Simulation summary

With r²SCAN+rVV10, we obtain for GaNb4Te4Se4 (space group R3m) an energy of formation of -0.79 eV per atom.
Calculations on MoNa3O4 (space group Pmn21) with r²SCAN+U yield an energy of formation of -1.96 eV per atom.
Calculations on FeSi-type BeAu with r2SCAN yield an energy of formation of -0.13 eV per atom.
With r²SCAN+U+rVV10, we obtain for Sr2Cu2O5 (space group Pna21) an energy of formation of -1.79 eV per atom.
Calculations on MnBi2Te4 (space group R-3m) with r²SCAN+rVV10 yield an energy of formation of -0.34 eV per atom.
Calculations on RhLi2O3 (space group C2/m) with r2SCAN yield an energy of formation of -1.60 eV per atom.
With r²SCAN+rVV10, we obtain for BiBaCs (space group Pnma) an energy of formation of -0.93 eV per atom.
With r²SCAN+rVV10, we obtain for AgPt2Se3 (space group P-3m1) an energy of formation of -0.36 eV per atom.
Calculations on CsPO2F2 (space group Pnma) with r2SCAN yield an energy of formation of -2.72 eV per atom.
Calculations on Co5BaP3 (space group Cmcm) with r2SCAN yield an energy of formation of -0.54 eV per atom.
With r²SCAN+U, we obtain for murdochite-type MnNi6O8 (space group Fm-3m) an energy of formation of -1.37 eV per atom.
With r2SCAN, we obtain for hexagonal beta-CuSCN an energy of formation of 0.14 eV per atom.